Calculated properties

Calculations on the m-HfO2(-111)-supported Bi_2 cluster (bare support) (most stable of the structures adsorbed flat) with r2SCAN+rVV10 yield a min. d(Bi–Bi), intracluster of 2.75 Å, a nearest-neighbour distance to surface O of 2.23 Å, a total Bader charge of the cluster of 0.14 e, a net spin magnetisation of the cluster by Hirshfeld partitioning of 0.0 Bohr magnetons and an adhesion energy of the cluster to the support, without cluster relaxation energy (positive = attractive) of 1.41 eV.

Calculations on the reaction AlH(CH3)2I* → Al(CH3)2I* + H* on Al-terminated γ-TiAl(110) with r2SCAN+rVV10//rev-vdW-DF2 (remark: the same calculation in rev-vdW-DF2 missed its lab check; an adsorbate has partly split; the slab's lower magnetic state isn't used; a reactant or product has no intact minimum) yield an ETS − EIS, with the adsorbed reactant as initial state of 0.00 eV.

With transition-state theory on rev-vdW-DF2//r2SCAN+rVV10, we obtain for the reaction Hf(NMe2)4 → C8H23HfN4* + H* (by C-H scission, on the surface's metal atoms; Hf(NMe2)4 = tetrakis(dimethylamido)hafnium) at a full inhibitor layer of pyridine (bound by pyridine → C5H4N* + ½ H2; 4.5 per nm²), less one molecule per cell, on clean TiN(100) surface (in-plane cell area 1.78 nm², pressure of the gas 10 Pa) (remark: not checked against measurements; a higher saddle may lie on the way; assumes that the H is carried off; its electronic state is in doubt; with estimated vibrations) a common logarithm of the net per-site reaction rate in s⁻¹ at 150 °C, competition from other reactions ignored of -29.7, a common logarithm of the net per-site reaction rate in s⁻¹ at 250 °C, competition from other reactions ignored of -25.5 and a common logarithm of the net per-site reaction rate in s⁻¹ at 350 °C, competition from other reactions ignored of -22.6.

With r2SCAN meta-GGA, we obtain for Al→Rh substitution (Al in place of Rh) at the Σ3 (111)[1-10] symmetric tilt GB in CsCl-structure RhAl (substituting on the most compressed Rh site, one antisite atom per 0.61 nm²) (remark: not checked against measurements; the antisite atom relaxes over 1 Å off that site) a solute segregation energy, referenced to a substitutional site in bulk RhAl (negative values favour segregation) of -1.80 eV.

With optB88-vdW//rev-vdW-DF2, we obtain for the reaction SiCH3* + H* → CH4* + Si* on Si-terminated tetragonal WSi2(112) (remark: the same calculation in rev-vdW-DF2 missed its lab check) a ΔE‡ from the separately adsorbed reactants of 2.40 eV.

Calculations on the reaction HfCl4 → HfCl3* + Cl* (dissociative adsorption) on bare Ir(111) (1.02 nm² cell) with r2SCAN+rVV10 (remark: the saddle may be that of another motion) yield a Bader charge of the reacting Ir atom at the transition state of 0.05 e, a Bader charge of the reacting Hf atom at the transition state of 2.18 e and a Bader charge of the reacting Cl atom at the transition state of -0.39 e.

With RPBE on rescaled rev-vdW-DF2 geometries, we obtain for In in place of one Al atom 5.4 Å below the Al-terminated Al3Ti(110) surface (remark: the same calculation in rev-vdW-DF2 missed its lab check on pure metals) a substitution energy of In for Al (In referenced to gas-phase InH3 minus 3/2 H2, Al to solid Al) of -0.86 eV.

With B2GP-PLYP-D3(BJ)//ωB97X-D3(BJ), we obtain for the gas-phase dissociative electron attachment e⁻ + GeCl(NH2)3 → GeCl(NH2)2 + NH2⁻ (remark: not checked against measurements) a thermochemical threshold at 0 K of 3.04 eV.

With optB86b-vdW, we obtain for a 5-layer stack of WSe2 in AbA BaB CbC BcB CbC stacking (sites labeled bottom to top, uppercase for anions and lowercase for cations) (remark: not checked against measurements) an average electrostatic potential at the atoms of layer 2 relative to those of layer 1 (layers numbered from the bottom) of 9.7 mV, an average electrostatic potential at the atoms of layer 3 relative to those of layer 2 (layers numbered from the bottom) of 49.2 mV, an average electrostatic potential at the atoms of layer 4 relative to those of layer 3 (layers numbered from the bottom) of 0.5 mV and an average electrostatic potential at the atoms of layer 5 relative to those of layer 4 (layers numbered from the bottom) of -8.8 mV.

With ωB97M-V//PBE0-D3(BJ), we obtain for the gas-phase reaction GeMe3(OiPr) → GeMe3(OH) + propene (remark: not checked against measurements) a ΔH‡_298K for a single step of 259.3 kJ mol⁻¹, a single-step barrier height in Gibbs free energy at 298 K and 1 bar of 257 kJ mol⁻¹, a single-step barrier height in Gibbs free energy at 500 K and 1 bar of 255 kJ mol⁻¹ and a single-step barrier height in Gibbs free energy at 700 K and 1 bar of 254 kJ mol⁻¹.

With DD-RSH-CAM, we obtain for Zn incorporated on the Sb sublattice in orthorhombic Sb2Se3 (Pnma) (4c Wyckoff site, 6 Se neighbors, mean distance 2.95 Å) (remark: this method missed its lab check) a trap level Et − Ev (+/-) of 0.36 eV and a trap depth Ec − Et (+/-) of 1.05 eV.

Calculations on an O atom (bonded to 2 Ga and 2 Zn; to 2 Ga and 1 Zn without the defect; 3.73 Å from the defect) at interstitial H (charge -1; as H on metal; nearest metals Ga at 1.7 Å, Ga at 1.8 Å, In at 2.7 Å, Zn at 3.0 Å and Ga at 3.3 Å) in a-InGaZnO (In:Ga:Zn = 2:1:2) with HSE06 on r2SCAN geometries (remark: such values missed their lab check; a learned potential made the glass; usually not the lowest form at this charge) yield an electric quadrupole coupling constant C_Q of the O-17 nucleus of -3.63 MHz.

With r2SCAN+rVV10//rev-vdW-DF2, we obtain for O2 adsorbed on C2H5-precovered Ru(10-15) with 5.9 C2H5 per nm² (lateral cell area: 1.35 nm²) (remark: the same calculation in rev-vdW-DF2 missed its lab check on clean surfaces; it may split as it lands; an adsorbed state may be short-lived; the layer has a lower arrangement that the search missed; the search may have missed a lower arrangement of the layer) a ΔE_ads relative to the clean surface (positive = weaker adsorption) of 0.71 eV.

With rev-vdW-DF2, we obtain for the band of the bend of OH bonded to Si (the 3rd highest in wavenumber of 3 such; one mode per cell) at the reacting site after the step O-H* + Mo(NtBu)2(NMe2)2 → O-Mo(NtBu)2(NMe2)* + HNMe2 on α-cristobalite SiO2(101) with 4.9 single silanols per nm² (1.6 nm² cell) (remark: not checked against measurements; the product may have lower forms; less sure, as it couples to atoms that were held) an IR intensity per cell with the field normal to the surface of 26 km/mol.

With rev-vdW-DF2//r2SCAN+rVV10, we obtain for the reaction Hf(CH3COO)2* + CH3COOH(g) → Hf(CH3COO)3* + H* (on O) at a top Hf atom (originally bonded to 6 O) on bare monoclinic HfO2(-111) (1.31 nm² cell) (remark: not checked against measurements; a state may be metastable) a ΔE of ligand uptake of -1.69 eV.

With CCSD(T)//ωB97X-D3(BJ), we obtain for the gas-phase dissociation SiMe3(SMe) → SiMe3 + SMe (remark: not checked against measurements) a bond dissociation energy D_0 of 3.87 eV.

With RPBE, we obtain for Mn on Fe's site in bcc Fe (Im-3m) (remark: this method missed its lab check) a relaxation volume of 3.9 Å3, a slope of the defect formation energy versus biaxial strain in the (110) plane (tensile positive) of -48 meV/% and a strain derivative of the defect formation energy under uniaxial tension along [100] of -13 meV/%.

With r2SCAN+rVV10 on rescaled rev-vdW-DF2 geometries, we obtain for substitutional Ir at the Al site 4.2 Å below the Al/Ni-terminated NiAl(110) surface (remark: the same calculation in rev-vdW-DF2 missed its lab check on pure metals) a substitution energy of Ir for Al relative to bulk Ir and bulk Al of 1.53 eV.

Calculations on CsTe2O6 (Fd-3m) (r2SCAN-relaxed structure) with LAK + Boltzmann transport with a constant mean free path (remark: the same calculation in r2SCAN missed its lab check; its Fermi surface is small, so slight doping could change this greatly; the mean Hall coefficient's sign depends on the scattering that is assumed) yield an ordinary Hall effect (OHE) coefficient at 295 K (weak field, negative for electrons) of 50.8 ×10⁻¹⁰ m³/C.

With r2SCAN meta-GGA, we obtain for an O atom (bonded to 3 In and 1 Zn; 3.89 Å from the defect) at interstitial H (charge +1; as a hydroxyl; nearest metals Zn at 2.2 Å, In at 2.5 Å, In at 2.6 Å, In at 2.7 Å and In at 2.9 Å) in a-InGaZnO (In:Ga:Zn = 10:1:1) (remark: such values missed their lab check; a learned potential made the glass) an electric quadrupole coupling constant C_Q of the O-17 nucleus of 2.93 MHz and an electric field gradient asymmetry parameter of 0.62.

Calculations on the gas-phase ion-pair formation e⁻ + Sn(tBu)(NMe2)2 → Sn(NMe2)2⁻ + tBu⁺ + e⁻ with r2SCAN-D4//ωB97X-D3(BJ) (remark: not checked against measurements) yield a thermochemical threshold at 0 K of 6.70 eV.

Calculations on an antipolar o-ZrO2 (100) film (Pbca, freestanding, 8 cation layers thick) (hkl relative to a 10.1 Å × 5.3 Å × 5.1 Å cell, unpassivated) with r2SCAN on r2SCAN+rVV10 geometries (remark: not checked against measurements) yield a surface energy per unit area (mean of both faces) of 1.88 J/m^2, an energy above the bulk monoclinic (P21/c) polymorph of 431.4 meV per cation, a parent-crystal ΔE vs. bulk monoclinic (P21/c) of 39.8 meV per cation and an absolute value of the vacuum-level discontinuity across the film of 0.00 eV.

Calculations on adsorbed H2O on 4H-SiC(0001):OH with every surface Si site bearing one OH (molecular adsorption, coverage 1.02 nm⁻²) with ωB97M-V//r2SCAN+rVV10 (remark: not checked against measurements; an idealized termination) yield an E_ads (negative for stable adsorption) of -0.40 eV.

Calculations on the reaction CH3CH2C(O)CHCHCCH* → CH3CHC(O)CHCHCCH* + H* on Mo(110) with harmonic transition-state theory on RPBE//rev-vdW-DF2 yield a log10 of the rate constant of the forward reaction in s⁻¹ at 200 °C of 6.7, a log10 of the rate constant of the forward reaction in s⁻¹ at 300 °C of 7.8, a log10 of the rate constant of the forward reaction in s⁻¹ at 400 °C of 8.5, a log10(k_rev/s⁻¹) at 300 °C, per site at unit coverages of 6.0 and a log10 of the reactive sticking coefficient at 300 °C of 0.0.

With ωB97X-D3(BJ), we obtain for gaseous C3F6⁺ (doublet, cation of: hexafluoropropene) a shortest distance between bonded carbon and fluorine atoms of 1.259 Å, a r_max(C–F) of 1.325 Å, a shortest C–C bond distance of 1.421 Å and a greatest internuclear distance between two C atoms bonded to each other of 1.553 Å.

With HSE06 (partly with r2SCAN force constants) + T-matrix and Boltzmann transport, we obtain for O incorporated on the N sublattice in 2H-AlN (charge state +1, free-carrier scattering neglected, defect concentration 1 × 10²⁰ cm⁻³) (remark: the same calculation in r2SCAN missed its lab check on dopants that give free carriers; the defect's scattering is probably a little low) an average inverse relaxation time for phonon-defect scattering at 2 THz of 0.025 ns⁻¹, an average inverse relaxation time for phonon-defect scattering at 3 THz of 0.15 ns⁻¹, an average inverse relaxation time for phonon-defect scattering at 4 THz of 0.52 ns⁻¹, an average inverse relaxation time for phonon-defect scattering at 6 THz of 3.6 ns⁻¹, an average inverse relaxation time for phonon-defect scattering at 8 THz of 27 ns⁻¹ and an average inverse relaxation time for phonon-defect scattering at 12 THz of 29 ns⁻¹.

With B2GP-PLYP-D3(BJ)//ωB97X-D3(BJ), we obtain for the gas-phase ion-pair formation e⁻ + SiF2ClBr → SiFClBr⁺ + F⁻ + e⁻ (remark: not checked against measurements) a thermochemical threshold at 0 K of 11.26 eV.

Calculations on a C atom (in C2H5; bonded to 2 H and C, and to Al of the surface) of reacted ZnEt2 (split into C2H5Zn (on O) and C2H5 (on Al)) on amorphous Al2O3 with 7.2 OH per nm² (coverage 0.45 per nm²) with r2SCAN ΔSCF on r2SCAN+rVV10 geometries (remark: not checked against measurements; one small patch, and a learned potential made the glass; the surface is metastable, as it has a lower form; other products may be lower) yield a core-level C 1s binding-energy shift (relative to C bonded to 2 H, C and Zn in gaseous ZnEt2) of -1.42 eV, an initial-state part of the C 1s shift (relative to C bonded to 2 H, C and Zn in gaseous ZnEt2) of -0.84 eV and a final-state (screening) part of the C 1s shift (relative to C bonded to 2 H, C and Zn in gaseous ZnEt2) of -0.58 eV.

Calculations on P2* on Ni/Si-terminated NiSi(111) with rev-vdW-DF2 (remark: this method missed its lab check) yield an E_f (vs. PH3(g), H2(g)) of -1.77 eV.

With B3LYP-D4/C-PCM, we obtain for the first transition state in the aqueous cleavage of the Si-C bond of Si(OSiH3)(OH)2-CH3 (a cluster model of a low-k organosilicate) by OH⁻ (3 further explicit waters, etchant at 1 mol/L, associative path; at this point: Si-O forms and H transfer) an interatomic distance r(Si-C) for the bond to the departing group of 1.865 Å, an imaginary frequency (absolute value) of 158 cm-1, an internuclear distance of the nascent Si–O bond of 2.383 Å and a forming bond–leaving group bond angle of 82 deg.

With r2SCAN+rVV10, we obtain for monoclinic (P21/c) ZrO2 with Al on 12.5% of the cation sites and compensating vacancies on 3.12% of the O sites, with the dopants filling adjacent cation planes in turn, normal to the polar phase's a axis (stress-free, Zr28Al4O62 cell) an average QTAIM atomic charge of Al of 2.59 e, an average QTAIM atomic charge of Zr of 2.68 e and an average QTAIM atomic charge of O of -1.38 e.

Calculations on hydroxylated rutile SnO2(110), with 4.7 terminal OH and 4.7 bridging OH per nm², after replacing 2.3 OH per nm² by Cl (A = 1.29 nm² per surface cell) with r2SCAN+rVV10 (remark: from a provisional projection; sensitive to the slab's thickness) yield a baseline mean ICOHP per surviving Sn–O back bond, prior to modification, surface Sn that goes on to bond 1 added Cl of -4.54 eV and a ⟨ICOHP⟩ of intact Sn–O backbonds, after modification, surface Sn with 1 added Cl of -4.53 eV.